Computed values

With harmonic transition-state theory on RPBE//rev-vdW-DF2, we obtain for the Langmuir–Hinshelwood step RhCl(CO)2* + O* → RhCl(CO)* + CO2* on the (211) surface of Rh precovered with 7.5 O per nm² (periodic surface cell of 1.07 square nanometres) (remark: the layer rearranges into a higher form than its reference, and a lower one may exist; the barrier may be too high, as the path starts above the reactants' lowest state; the barrier may be too low, as DFT didn't follow the whole path; may be too fast, as any rise to the separated fragments isn't counted) a log10 k_fwd (s⁻¹ per site, unit coverages) at 200 °C of -6.3, a log10 k_fwd (s⁻¹ per site, unit coverages) at 300 °C of -2.8 and a log10 k_fwd (s⁻¹ per site, unit coverages) at 400 °C of -0.4.
With harmonic transition-state theory on RPBE//rev-vdW-DF2, we obtain for the reaction CH3OH* → CH2OH* + H* on Ir(111) precovered with 2.9 CH2CHCH2 per nm² (1.03 nm² cell) (remark: the reactant is unbound in this method, so this means little) a lg(k_fwd/s⁻¹) at 200 °C of -0.7, a lg(k_fwd/s⁻¹) at 300 °C of 1.5 and a lg(k_fwd/s⁻¹) at 400 °C of 3.0.
With harmonic transition-state theory on rev-vdW-DF2, we obtain for the reaction NiCp(NO)* → Ni(NO)* + (Cp)* on Al/Ni-terminated NiAl(110) precovered with 4.3 C2H5 per nm² (periodic surface cell of 0.94 square nanometres) (remark: this method missed its lab check on clean surfaces' barriers; the layer rearranges into a higher form than its reference, and a lower one may exist; a lower path may have been missed; only an estimate, as no saddle converged; may be too fast, as any rise to the separated fragments isn't counted) a lg(k_fwd/s⁻¹) at 200 °C of -8.3, a lg(k_fwd/s⁻¹) at 300 °C of -4.4, a lg(k_fwd/s⁻¹) at 400 °C of -1.6 and a log10 of the reactive sticking probability at 300 °C, assuming no blocking by the layer of -8.3.
Calculations on the reaction TaCp(CO)2* → TaCp(CO)* + CO* on N-terminated ε-TaN(10-11) with harmonic transition-state theory on RPBE//rev-vdW-DF2 (remark: a pose with a barely broken bond is lower) yield a lg(k_fwd/s⁻¹) at 200 °C of 12.9, a lg(k_fwd/s⁻¹) at 300 °C of 12.9 and a lg(k_fwd/s⁻¹) at 400 °C of 12.9.
Calculations on SiF2N(CH3)2* → N(CH3)2* + SiF2* on the Si-terminated HfSi(210) surface (b < c < a) with harmonic transition-state theory on r²SCAN+rVV10//rev-vdW-DF2 (remark: the same calculation in rev-vdW-DF2 missed its lab check on barriers) yield a lg(k_fwd/s⁻¹) at 200 °C of 5.1, a lg(k_fwd/s⁻¹) at 300 °C of 6.6, a lg(k_fwd/s⁻¹) at 400 °C of 7.7 and a log₁₀(k_−1/s⁻¹), reverse step, per site with θ = 1 for each reacting adsorbate, T = 300 °C of 11.2.
With harmonic transition-state theory on rev-vdW-DF2, we obtain for the splitting of surface-bound MoI4 into adsorbed MoI3 and one iodine adatom on the silicon-terminated (112) face of tetragonal MoSi2 precovered with 8.1 chlorine atoms per square nanometer (periodic surface cell of 1.24 square nanometres) (remark: this method missed its lab check on clean surfaces' barriers; the surface itself rearranges; it may split as it lands; the layer has a lower arrangement that the search missed; the layer rearranges into a higher form than its reference, and a lower one may exist; may include a further rebuilding of the surface; no saddle, and the path may rise further; may be too fast, as any rise to the separated fragments isn't counted) a lg(k_fwd/s⁻¹) at 200 °C of -7.8, a lg(k_fwd/s⁻¹) at 300 °C of -4.4 and a lg(k_fwd/s⁻¹) at 400 °C of -2.0.
Calculations on the reaction Hf(NH2)Cp2* → HfCp2* + NH2* on Hf/N-terminated HfN(100) with harmonic transition-state theory on rev-vdW-DF2 (remark: this method missed its lab check on barriers) yield a lg(k_fwd/s⁻¹) at 200 °C of -0.1, a lg(k_fwd/s⁻¹) at 300 °C of 2.2, a lg(k_fwd/s⁻¹) at 400 °C of 3.8 and a log₁₀(k_−1/s⁻¹), reverse step, per site with θ = 1 for each reacting adsorbate, T = 300 °C of 7.8.
With harmonic transition-state theory on optB88-vdW//rev-vdW-DF2, we obtain for the reaction IrCl(CO)3* → IrCl(CO)2* + CO* on Al/Ir-terminated IrAl(110) precovered with 3.9 C2H5 per nm² (1.02 nm² cell) (remark: the same calculation in rev-vdW-DF2 missed its lab check on clean surfaces' barriers; may be too fast, as any rise to the separated fragments isn't counted) a lg(k_fwd/s⁻¹) at 200 °C of 9.5, a lg(k_fwd/s⁻¹) at 300 °C of 10.0 and a lg(k_fwd/s⁻¹) at 400 °C of 10.5.
With harmonic transition-state theory on RPBE//rev-vdW-DF2, we obtain for the reaction RuO(EtCp)* → RuO* + (EtCp)* on Ru(10-15) (remark: an adsorbate's ring lies on the surface, and has nearly left its metal; the barrier may be too low, as DFT didn't follow the whole path) a lg(k_fwd/s⁻¹) at 200 °C of 10.4, a lg(k_fwd/s⁻¹) at 300 °C of 10.9 and a lg(k_fwd/s⁻¹) at 400 °C of 11.2.
With harmonic transition-state theory on optB88-vdW//rev-vdW-DF2, we obtain for the cleavage of CF3C(O)CHC(CF)O* into CF2C(O)CHC(CF)O* and F* on Al/Cu-terminated η2-CuAl(001) (setting with b shortest and a longest) (remark: the same calculation in rev-vdW-DF2 missed its lab check on barriers) a lg(k_fwd/s⁻¹) at 200 °C of 10.4, a lg(k_fwd/s⁻¹) at 300 °C of 10.7, a lg(k_fwd/s⁻¹) at 400 °C of 11.0 and a log₁₀(k_−1/s⁻¹), reverse step, per site with θ = 1 for each reacting adsorbate, T = 300 °C of -4.5.
Calculations on the reaction Ti(N(CH3)2)2Cl2* → Ti(CH3NCH2)(N(CH3)2)Cl2* + H* on Si/Ti-terminated Ti5Si3(0001) with harmonic transition-state theory on rev-vdW-DF2 (remark: this method missed its lab check on barriers; the program warned about an electronic state; the barrier may be far too high, as the path may not begin at the reactant's lowest pose; it probably has a faster way to split) yield a lg(k_fwd/s⁻¹) at 200 °C of 9.4, a lg(k_fwd/s⁻¹) at 300 °C of 10.0, a lg(k_fwd/s⁻¹) at 400 °C of 10.5, a log₁₀(k_−1/s⁻¹), reverse step, per site with θ = 1 for each reacting adsorbate, T = 300 °C of -1.7 and a log₁₀ of the surface reaction probability per collision from the gas phase at 300 °C of 0.0.
With harmonic transition-state theory on optB88-vdW//rev-vdW-DF2, we obtain for the elementary step CH3CCH* → CH3C* + CH* on CoSi2(110) with mixed Co/Si termination (remark: the same calculation in rev-vdW-DF2 missed its lab check on barriers) a lg(k_fwd/s⁻¹) at 200 °C of -4.3, a lg(k_fwd/s⁻¹) at 300 °C of -1.2, a lg(k_fwd/s⁻¹) at 400 °C of 0.9, a log₁₀(k_−1/s⁻¹), reverse step, per site with θ = 1 for each reacting adsorbate, T = 300 °C of 1.1 and a log₁₀ of the surface reaction probability per collision from the gas phase at 300 °C of 0.0.
Calculations on Mo(NH3)(CO)4(ad) → Mo(NH2)(CO)4(ad) + H(ad) on β-Mo2N(001) (Mo/N-terminated) with harmonic transition-state theory on RPBE//rev-vdW-DF2 yield a lg(k_fwd/s⁻¹) at 200 °C of 2.0, a lg(k_fwd/s⁻¹) at 300 °C of 3.8 and a lg(k_fwd/s⁻¹) at 400 °C of 5.0.
Calculations on the elementary step AlBr2* → AlBr* + Br* on D0₂₃-type ZrAl3(110) with Al termination with harmonic transition-state theory on r²SCAN+rVV10//rev-vdW-DF2 (remark: the same calculation in rev-vdW-DF2 missed its lab check on barriers) yield a lg(k_fwd/s⁻¹) at 200 °C of 9.8, a lg(k_fwd/s⁻¹) at 300 °C of 10.3, a lg(k_fwd/s⁻¹) at 400 °C of 10.6 and a log₁₀(k_−1/s⁻¹), reverse step, per site with θ = 1 for each reacting adsorbate, T = 300 °C of 10.3.
Calculations on the reaction Cu(hfac)(cod)* → Cu(hfac)* + cod* on Al-terminated θ-CuAl2(001) precovered with 21.9 Cu per nm² (1.83 nm² cell, cod: 1,5-cyclooctadiene, hfac: hexafluoroacetylacetonate) with harmonic transition-state theory on r²SCAN+rVV10//rev-vdW-DF2 (remark: the same calculation in rev-vdW-DF2 missed its lab check on clean surfaces' barriers; the surface itself rearranges; the layer rearranges into a lower form than its reference; an adsorbed state may be short-lived; it may split as it lands; the barrier may be far too high, as the path may not begin at the reactant's lowest pose; counts from the reactant's rearranged layer; the top may be too high, as its layer is in a higher form than the reactant's; the layer is metastable; only an estimate, as no saddle converged; may be too fast, as any rise to the separated fragments isn't counted) yield a lg(k_fwd/s⁻¹) at 200 °C of 10.0, a lg(k_fwd/s⁻¹) at 300 °C of 10.4 and a lg(k_fwd/s⁻¹) at 400 °C of 10.7.
Calculations on the reaction Ni(CH3N(CH3)CH2CHN(CH3)CH3)* → Ni* + CH3N(CH3)CH2CHN(CH3)CH3* on Ni/Si-terminated NiSi(010) (axes b < a < c) with harmonic transition-state theory on optB88-vdW//rev-vdW-DF2 (remark: the same calculation in rev-vdW-DF2 missed its lab check on barriers) yield a lg(k_fwd/s⁻¹) at 200 °C of 5.7, a lg(k_fwd/s⁻¹) at 300 °C of 7.3, a lg(k_fwd/s⁻¹) at 400 °C of 8.3 and a log₁₀(k_−1/s⁻¹), reverse step, per site with θ = 1 for each reacting adsorbate, T = 300 °C of 8.1.
Calculations on the reaction SiH3N(CH3)2* → N(CH3)2* + SiH3* on Si-terminated MnP-type RhSi(011) (axes b < a < c) precovered with 12.6 Si per nm² (1.58 nm² cell) with harmonic transition-state theory on rev-vdW-DF2 (remark: this method missed its lab check on clean surfaces' barriers; the surface itself rearranges; the search may have missed a lower arrangement of the layer; DFT didn't follow the whole path) yield a lg(k_fwd/s⁻¹) at 200 °C of 8.0, a lg(k_fwd/s⁻¹) at 300 °C of 8.8, a lg(k_fwd/s⁻¹) at 400 °C of 9.4, a log₁₀(k_−1/s⁻¹), reverse step, per site with θ = 1 for each reacting adsorbate, T = 300 °C of 3.0 and a log₁₀ of the surface reaction probability per collision from the gas phase at 300 °C of -2.4.
With harmonic transition-state theory on rev-vdW-DF2, we obtain for the reaction Si2Cl6* → 2 SiCl3* on Si-terminated C54-TiSi2(111) precovered with 8.8 Si per nm² (1.36 nm² cell) (remark: this method missed its lab check on clean surfaces' barriers; DFT didn't follow the whole path) a lg(k_fwd/s⁻¹) at 200 °C of 2.1, a lg(k_fwd/s⁻¹) at 300 °C of 4.0, a lg(k_fwd/s⁻¹) at 400 °C of 5.3, a log₁₀(k_−1/s⁻¹), reverse step, per site with θ = 1 for each reacting adsorbate, T = 300 °C of -5.3 and a log₁₀ of the surface reaction probability per collision from the gas phase at 300 °C of -8.7.
Calculations on the reaction C2H4* → CH2CH* + H* on Al/Ru-terminated RuAl(110) with harmonic transition-state theory on RPBE//rev-vdW-DF2 yield a lg(k_fwd/s⁻¹) at 200 °C of 10.7, a lg(k_fwd/s⁻¹) at 300 °C of 11.1, a lg(k_fwd/s⁻¹) at 400 °C of 11.4, a log₁₀(k_−1/s⁻¹), reverse step, per site with θ = 1 for each reacting adsorbate, T = 300 °C of 9.2 and a log₁₀ of the surface reaction probability per collision from the gas phase at 300 °C of -0.4.
With harmonic transition-state theory on optB88-vdW//rev-vdW-DF2, we obtain for the reaction MoCp(CO)2(NO)* → Mo(CO)2(NO)* + (Cp)* on Mo(110) precovered with 9.1 NH per nm² (periodic surface cell of 1.75 square nanometres) (remark: the same calculation in rev-vdW-DF2 missed its lab check on clean surfaces' barriers; the layer has a lower arrangement that the search missed; the layer rearranges into a higher form than its reference, and a lower one may exist; a lower path may have been missed; DFT didn't follow the whole path; may be too fast, as any rise to the separated fragments isn't counted) a lg(k_fwd/s⁻¹) at 200 °C of -26.6, a lg(k_fwd/s⁻¹) at 300 °C of -19.3, a lg(k_fwd/s⁻¹) at 400 °C of -14.1 and a log10 of the reactive sticking probability at 300 °C, assuming no blocking by the layer of 0.0.
Calculations on the reaction CH4* → CH3* + H* on Si-terminated PtSi(011) (axes b < a < c) precovered with 3.8 CH3 per nm² (1.58 nm² cell) with harmonic transition-state theory on r²SCAN+rVV10//rev-vdW-DF2 (remark: the same calculation in rev-vdW-DF2 missed its lab check on clean surfaces' barriers) yield a lg(k_fwd/s⁻¹) at 200 °C of -2.8, a lg(k_fwd/s⁻¹) at 300 °C of -0.5, a lg(k_fwd/s⁻¹) at 400 °C of 1.0, a log₁₀(k_−1/s⁻¹), reverse step, per site with θ = 1 for each reacting adsorbate, T = 300 °C of -9.2 and a log10 of the reactive sticking probability at 300 °C, assuming no blocking by the layer of -11.6.
Calculations on the reaction CH3NC(CH3)NCH* → CH3NC(CH3)NC* + H* on Co(0001) with harmonic transition-state theory on rev-vdW-DF2 (remark: this method missed its lab check on barriers) yield a lg(k_fwd/s⁻¹) at 200 °C of 3.0, a lg(k_fwd/s⁻¹) at 300 °C of 4.6, a lg(k_fwd/s⁻¹) at 400 °C of 5.7 and a log₁₀(k_−1/s⁻¹), reverse step, per site with θ = 1 for each reacting adsorbate, T = 300 °C of 2.0.
Calculations on the surface step Si3H8(ads) → SiH3SiH2(ads) + SiH3(ads) on Co/Si-terminated CoSi(100) with a preadsorbed Cp coverage of 1.9 nm⁻² (periodic surface cell of 1.56 square nanometres) with harmonic transition-state theory on r²SCAN+rVV10//rev-vdW-DF2 (remark: the same calculation in rev-vdW-DF2 missed its lab check on clean surfaces' barriers; an adsorbate has partly split; an adsorbed state may be short-lived; it may split as it lands; the slab's lower magnetic state isn't used) yield a lg(k_fwd/s⁻¹) at 200 °C of 7.9, a lg(k_fwd/s⁻¹) at 300 °C of 8.8 and a lg(k_fwd/s⁻¹) at 400 °C of 9.4.
Calculations on the reaction CO* → C* + O* on Si-terminated tetragonal WSi2(112) precovered with 14.5 Si per nm² (periodic surface cell of 1.24 square nanometres) with harmonic transition-state theory on optB88-vdW//rev-vdW-DF2 (remark: the same calculation in rev-vdW-DF2 missed its lab check on clean surfaces' barriers; the surface itself rearranges; the search may have missed a lower arrangement of the layer) yield a lg(k_fwd/s⁻¹) at 200 °C of 10.5, a lg(k_fwd/s⁻¹) at 300 °C of 11.0, a lg(k_fwd/s⁻¹) at 400 °C of 11.3 and a log₁₀ of the surface reaction probability per collision from the gas phase at 300 °C of 0.0.
Calculations on the reaction AlCpI* → Al(Cp)* + I* on Al-terminated Ni2Al3(10-11) with harmonic transition-state theory on optB88-vdW//rev-vdW-DF2 (remark: the same calculation in rev-vdW-DF2 missed its lab check on barriers) yield a lg(k_fwd/s⁻¹) at 200 °C of 11.1, a lg(k_fwd/s⁻¹) at 300 °C of 11.3, a lg(k_fwd/s⁻¹) at 400 °C of 11.5 and a log₁₀(k_−1/s⁻¹), reverse step, per site with θ = 1 for each reacting adsorbate, T = 300 °C of 8.7.
With harmonic transition-state theory on optB88-vdW//rev-vdW-DF2, we obtain for the reaction Ni(CH2CHCH2)2* → Ni(CH2CHCH2)(CH2CCH2)* + H* on Ni-terminated δ-Ni2Si(100) (axes b < a < c) precovered with 7.6 H per nm² (periodic surface cell of 1.05 square nanometres) (remark: the same calculation in rev-vdW-DF2 missed its lab check on clean surfaces' barriers; the layer rearranges into a higher form than its reference, and a lower one may exist; the barrier may be too low, as DFT didn't follow the whole path; may be too fast, as any rise to the separated fragments isn't counted) a lg(k_fwd/s⁻¹) at 200 °C of 2.5, a lg(k_fwd/s⁻¹) at 300 °C of 4.4, a lg(k_fwd/s⁻¹) at 400 °C of 5.7 and a log10 of the reactive sticking probability at 300 °C, assuming no blocking by the layer of 0.0.
With harmonic transition-state theory on rev-vdW-DF2, we obtain for the dissociation of adsorbed CHCHCHCHCCH into adsorbed CHCCHCHCHC and H on Cu(111) (remark: this method missed its lab check on barriers) a lg(k_fwd/s⁻¹) at 200 °C of 7.8, a lg(k_fwd/s⁻¹) at 300 °C of 8.7, a lg(k_fwd/s⁻¹) at 400 °C of 9.4 and a log₁₀(k_−1/s⁻¹), reverse step, per site with θ = 1 for each reacting adsorbate, T = 300 °C of 8.1.
With harmonic transition-state theory on RPBE//rev-vdW-DF2, we obtain for the reaction CH2CHC* → CHCHC* + H* on Si-terminated Mo5Si3(110) a lg(k_fwd/s⁻¹) at 200 °C of -0.6, a lg(k_fwd/s⁻¹) at 300 °C of 1.8, a lg(k_fwd/s⁻¹) at 400 °C of 3.5 and a log₁₀(k_−1/s⁻¹), reverse step, per site with θ = 1 for each reacting adsorbate, T = 300 °C of 3.5.